[r²SCAN+rVV10] vitreous SiO2, one Cl2 molecule, energetically preferred site in one glass model, centered 3 Å from the nearest atom of the unperturbed network, closest approach Cl–O at 2.80 Å, guest at rest (remark: a learned potential made the glass): Bader charge of the molecule = 0.00 e, bond length in the molecule = 1.980 Å, largest displacement of an atom of the glass = 0.09 Å, strain energy of the glass = 0.04 eV
[r²SCAN+rVV10] Si32P4O74 supercell representing PSG with Si/P = 8, one HCl molecule, transition-state structure in a ring of 9 Si, 1 P and 10 O atoms at the bottleneck of a single cell, with a closest contact of 2.06 Å (H–O), centered 2.14 Å from the nearest atom in the unperturbed amorphous network (remark: the glass is a bond-switching model; for the intact gas, which may also react with the glass; a lower path may be missing): Bader charge of the molecule = 0.02 e, bond length in the molecule = 1.283 Å, largest displacement of an atom of the glass = 0.74 Å, strain energy of the glass = 0.68 eV
[r²SCAN+rVV10] vitreous Si2N2O, one H2 molecule, transition-state structure in a ring of 6 Si, 2 N and 4 O atoms at the bottleneck of a single cell, with a closest contact of 2.13 Å (H–O), centered 1.97 Å from the nearest atom in the unperturbed amorphous network (remark: a learned potential made the glass): Bader charge of the molecule = -0.01 e, bond length in the molecule = 0.734 Å, largest displacement of an atom of the glass = 0.24 Å, strain energy of the glass = 0.23 eV
[r²SCAN+rVV10] BPSG (Si28B6P4O75 model, Si:B:P = 14:3:2), one NO molecule, energetically preferred site in one glass model, centered 2.89 Å from the nearest atom of the unperturbed network, closest approach N–O at 2.78 Å, guest at rest (remark: the glass is a bond-switching model; the search can miss sites where the gas takes an electron or reacts): Bader charge of the molecule = -0.01 e, share of the free molecule's spin that stays on it = 0.97, bond length in the molecule = 1.165 Å, largest displacement of an atom of the glass = 0.09 Å, strain energy of the glass = 0.01 eV
[r²SCAN+rVV10] amorphous SiO2 with one OH group to six Si (modelled as Si36O75H6), one CO molecule, at one cell's bottleneck, in a ring of 12 Si and 12 O atoms, centred 0.5 Å from the nearest atom of the undisturbed glass, closest contact C to H 2.50 Å, at the transition state (remark: the glass is a bond-switching model; the top is approximate, as no saddle converged): Bader charge of the molecule = 0.00 e, bond length in the molecule = 1.135 Å, largest displacement of an atom of the glass = 3.12 Å, strain energy of the glass = 0.74 eV
[r²SCAN+rVV10] a-SiOCN (11 at.% H, Si40O40N18C10H14 supercell), one HF molecule, transition-state structure in a ring of 7 Si, 2 N and 5 O atoms at the bottleneck of a single cell, with a closest contact of 1.43 Å (H–O), centered 1.57 Å from the nearest atom in the unperturbed amorphous network (remark: the glass is a bond-switching model; for the intact gas, which may also react with the glass): Bader charge of the molecule = -0.06 e, bond length in the molecule = 0.967 Å, largest displacement of an atom of the glass = 1.47 Å, strain energy of the glass = 0.79 eV
[r²SCAN+rVV10] Si42C10O64 model of amorphous silicon oxycarbide containing 9 at.% carbon and no hydrogen, one CO2 molecule, at rest in the lowest-energy site of one cell, centered 2.97 Å from the nearest atom of the pristine glass, shortest O–O contact 2.96 Å (remark: the glass is a bond-switching model; for the intact gas, which may also react with the glass): Bader charge of the molecule = -0.02 e, longest bond length in the molecule = 1.171 Å, largest displacement of an atom of the glass = 0.05 Å, strain energy of the glass = 0.01 eV
[r²SCAN+rVV10] amorphous Si36F8O68 representing fluorosilicate glass (SiOF) with 7 at.% F, one H2 molecule, at the saddle point of the hop through one cell's limiting aperture, a ring window of 8 Si and 8 O atoms, centered 2.4 Å from the closest atom of the undeformed glass, nearest contact H–O 2.51 Å (remark: the glass is a bond-switching model): Bader charge of the molecule = 0.01 e, bond length in the molecule = 0.741 Å, largest displacement of an atom of the glass = 0.21 Å, strain energy of the glass = 0.05 eV
[r²SCAN+rVV10] porous organosilicate glass (SiCOH) with a CH3:Si ratio of 2:3 (Si27C18O45H54 model), one N2 molecule, energetically preferred site in one glass model, centered 2.7 Å from the nearest atom of the unperturbed network, closest approach N–H at 2.78 Å, guest at rest (remark: the glass is a bond-switching model): Bader charge of the molecule = -0.01 e, bond length in the molecule = 1.112 Å, largest displacement of an atom of the glass = 0.17 Å, strain energy of the glass = 0.01 eV
[r²SCAN+rVV10] hydrogenated amorphous silicon, with 10% H (modelled as H12Si108), one H2 molecule, at one cell's lowest site, centred 2.32 Å from the nearest atom of the undisturbed glass, closest contact H to H 2.17 Å, at rest (remark: a learned potential made the glass): Bader charge of the molecule = -0.03 e, bond length in the molecule = 0.750 Å, largest displacement of an atom of the glass = 0.06 Å, strain energy of the glass = 0.01 eV
[r²SCAN+rVV10] organosilicate glass (SiCOH) with CH2 as a quarter of its bridges (modelled as Si32C16O48H32), one CH4 molecule, at one cell's lowest site, centred 2.69 Å from the nearest atom of the undisturbed glass, closest contact H to H 2.36 Å, at rest (remark: the glass is a bond-switching model): Bader charge of the molecule = 0.00 e, longest bond length in the molecule = 1.093 Å, largest displacement of an atom of the glass = 0.08 Å, strain energy of the glass = 0.01 eV
[r²SCAN+rVV10] OSG network (SiCOH) of composition Si30C10O55H30 with a third as many CH3 groups as silicon atoms, one NO molecule, at one cell's bottleneck, in a ring of 12 Si and 12 O atoms, centred 1.24 Å from the nearest atom of the undisturbed glass, closest contact O to H 2.21 Å, at the transition state (remark: the glass is a bond-switching model; the search can miss sites where the gas takes an electron or reacts; the top is approximate, as no saddle converged): Bader charge of the molecule = -0.03 e, share of the free molecule's spin that stays on it = 0.97, bond length in the molecule = 1.167 Å, largest displacement of an atom of the glass = 1.43 Å, strain energy of the glass = 0.38 eV
[r²SCAN+rVV10] amorphous hydrogenated silicon carbonitride (a-SiCN:H) containing 39 at.% hydrogen (Si36N22C28H54 model), one triplet O2 molecule, migration saddle point at a single cell's bottleneck, within a ring of 13 Si, 10 C and 3 N, nearest atom of the unperturbed glass 1.84 Å from the center, O–H the shortest contact at 2.18 Å (remark: the glass is a bond-switching model; the search can miss sites where the gas takes an electron or reacts): Bader charge of the molecule = -0.04 e, share of the free molecule's spin that stays on it = 0.98, bond length in the molecule = 1.225 Å, largest displacement of an atom of the glass = 0.81 Å, strain energy of the glass = 0.19 eV
[r²SCAN+rVV10] a-SiBCN (8 at.% H, Si28B24N54C8H10 supercell), one NH3 molecule, energetically preferred site in one glass model, centered 1.83 Å from the nearest atom of the unperturbed network, closest approach N–Si at 1.88 Å, guest at rest (remark: the glass is a bond-switching model; bonds of the glass change; for the intact gas, which may also react with the glass; counted from a lower form of the glass): Bader charge of the molecule = 0.01 e, longest bond length in the molecule = 1.053 Å, largest displacement of an atom of the glass = 1.43 Å, strain energy of the glass = 0.51 eV
[r²SCAN+rVV10] vitreous Ta2O5, one H2O molecule, at the saddle point of the hop through one cell's limiting aperture, a ring window of 6 Ta and 6 O atoms, centered 2.34 Å from the closest atom of the undeformed glass, nearest contact H–O 1.69 Å (remark: a learned potential made the glass; for the intact gas, which may also react with the glass): Bader charge of the molecule = -0.03 e, longest bond length in the molecule = 0.976 Å, largest displacement of an atom of the glass = 0.21 Å, strain energy of the glass = 0.31 eV
[r²SCAN+rVV10] vitreous Si4O5N2, one H2O molecule, energetically preferred site in one glass model, centered 2.66 Å from the nearest atom of the unperturbed network, closest approach H–O at 2.11 Å, guest at rest (remark: a learned potential made the glass; for the intact gas, which may also react with the glass): Bader charge of the molecule = 0.02 e, longest bond length in the molecule = 0.971 Å, largest displacement of an atom of the glass = 0.10 Å, strain energy of the glass = 0.16 eV
[r²SCAN+rVV10] amorphous Al2SiO5, one H2 molecule, at one cell's bottleneck, in a ring of 4 Al, 4 Si and 8 O atoms, centred 1.62 Å from the nearest atom of the undisturbed glass, closest contact H to O 1.94 Å, at the transition state (remark: a learned potential made the glass): Bader charge of the molecule = -0.02 e, bond length in the molecule = 0.734 Å, largest displacement of an atom of the glass = 0.64 Å, strain energy of the glass = 0.53 eV
[r²SCAN+rVV10] hydrogenated amorphous silicon nitride (a-SiN:H, 20 at.% H, Si44N62H26 supercell), one NH3 molecule, at the saddle point of the hop through one cell's limiting aperture, a ring window of 6 Si and 6 N atoms, centered 2.03 Å from the closest atom of the undeformed glass, nearest contact H–N 1.49 Å (remark: the glass is a bond-switching model; for the intact gas, which may also react with the glass; a lower path may be missing): Bader charge of the molecule = -0.07 e, longest bond length in the molecule = 1.048 Å, largest displacement of an atom of the glass = 0.53 Å, strain energy of the glass = 1.19 eV
[r²SCAN+rVV10] vitreous HfSiO4, one H2 molecule, energetically preferred site in one glass model, centered 3.12 Å from the nearest atom of the unperturbed network, closest approach H–O at 2.76 Å, guest at rest (remark: a learned potential made the glass): Bader charge of the molecule = -0.01 e, bond length in the molecule = 0.749 Å, largest displacement of an atom of the glass = 0.02 Å, strain energy of the glass = 0.00 eV
[r²SCAN+rVV10] hydrogenated amorphous carbon (a-C:H) with 36% H (modelled as C96H54), one Cl2 molecule, at one cell's lowest site, centred 2.29 Å from the nearest atom of the undisturbed glass, closest contact Cl to H 2.06 Å, at rest (remark: the glass is a bond-switching model; for the intact gas, which may also react with the glass): Bader charge of the molecule = -0.25 e, bond length in the molecule = 2.072 Å, largest displacement of an atom of the glass = 0.44 Å, strain energy of the glass = 0.42 eV
[r²SCAN+rVV10] amorphous sp²-bonded BN, one NH3 molecule, at one cell's bottleneck, in a ring of 6 B and 6 N atoms, centred 1.88 Å from the nearest atom of the undisturbed glass, closest contact H to N 1.82 Å, at the transition state (remark: the glass is a bond-switching model; for the intact gas, which may also react with the glass; a lower path may be missing): Bader charge of the molecule = 0.07 e, longest bond length in the molecule = 1.015 Å, largest displacement of an atom of the glass = 0.49 Å, strain energy of the glass = 1.66 eV
[r²SCAN+rVV10] organosilicate glass (SiCOH) with one methyl group to each Si (modelled as Si22C22O33H66), one CH4 molecule, at one cell's lowest site, centred 2.81 Å from the nearest atom of the undisturbed glass, closest contact H to H 2.43 Å, at rest (remark: the glass is a bond-switching model): Bader charge of the molecule = 0.00 e, longest bond length in the molecule = 1.093 Å, largest displacement of an atom of the glass = 0.13 Å, strain energy of the glass = 0.00 eV
[r²SCAN+rVV10] a-SiC:H (42 at.% H, Si40C44H60), one H2 molecule, at one cell's bottleneck, in a ring of 11 Si and 11 C atoms, centred 1.59 Å from the nearest atom of the undisturbed glass, closest contact H to H 1.66 Å, at the transition state (remark: the glass is a bond-switching model): Bader charge of the molecule = -0.03 e, bond length in the molecule = 0.740 Å, largest displacement of an atom of the glass = 0.45 Å, strain energy of the glass = 0.24 eV